First-principles data

transition-state theory on ωB97M-V//r2SCAN+rVV10 run on H-terminated Si(001)-(2×1) stepped surface whose SB step edges are rebonded, reaction Si2H6(g) + H* → SiH3* + SiH4(g) (exchange with a surface group; the molecule's Si atom gives one of its own H atoms to the leaving group, and takes the surface's) at a surface Si atom that is rebonded to a step, 4.73 nm² cell (remark: not checked against measurements) finished: common logarithm of the rate constant in s⁻¹ for the adsorbed reactant to cross the barrier at 800 °C = 3.9, common logarithm of the rate constant in s⁻¹ for the adsorbed reactant to cross the barrier at 1000 °C = 5.3